First-principles data

Within r2SCAN+U, CoSO4 [I-4] is found to have an electrons per atom (filled shells, Co 3d) of 7.2, a band centre from the valence band top (filled shells, Co 3d) of -2.45 eV, an electrons per atom (filled shells, S 3p) of 1.2, a band centre from the valence band top (filled shells, S 3p) of -6.96 eV, an electrons per atom (filled shells, O 2p) of 4.9 and a band centre from the valence band top (filled shells, O 2p) of -3.71 eV.
Within r2SCAN+rVV10, C₁₀H₆O₄ [No. 43] is found to have a nearest neighbours (C–H) of 1.08 Å and a nearest neighbours (C–O) of 1.23 Å.
Within r²SCAN, Ti₂PdN [No. 63] is found to have a states at the Fermi level per eV per atom of its element (Ti 3d) of 0.71, a states at the Fermi level per eV per atom of its element (Pd 4d) of 0.18 and a states at the Fermi level per eV per atom of its element (N 2p) of 0.040.
Within r²SCAN, C₈H₉NO₂ [No. 14] is found to have a r2SCAN gap without the coupling of 3.04 eV.
Ag2SbAsTe4 [P2/m] was studied in r2SCAN+rVV10, where its electrons per atom (filled shells, As 4s) equals 1.9, its band centre from the Fermi level (filled shells, As 4s) equals -10.86 eV, its electrons per atom (filled shells, As 4p) equals 3.0, its band centre from the Fermi level (filled shells, As 4p) equals -3.95 eV, its electrons per atom (filled shells, Te 5s) equals 1.9 and its band centre from the Fermi level (filled shells, Te 5s) equals -11.53 eV.
ScZrPt₂ [No. 38] was studied in r²SCAN, where its electrons per atom (filled shells, Sc 3d) equals 1.8, its band centre from the Fermi level (filled shells, Sc 3d) equals -2.52 eV, its electrons per atom (filled shells, Zr 4d) equals 2.9, its band centre from the Fermi level (filled shells, Zr 4d) equals -2.72 eV, its electrons per atom (filled shells, Pt 5d) equals 9.0 and its band centre from the Fermi level (filled shells, Pt 5d) equals -3.78 eV.
Within r2SCAN+rVV10, Sr4SbNTe [Cmcm] is found to have a quadrupole coupling size (N) of 1.05 MHz, a highest NQR line (N) of 0.802 MHz, a field gradient Vzz (Te) of -5.52 ×10²¹ V/m² and a field gradient's asymmetry (Te) of 0.15.
CdS [No. 160] was studied in r2SCAN+rVV10 shifted to the HSE06 gap, where its computed onset above band gap equals 0.02 eV, its onset of direct absorption at 10 per μm equals 3.42 eV, its direct absorption at 589 nm equals 0.00 per μm and its efficiency of an ideal solar cell 0.5 μm thick by direct absorption equals 18.4 %.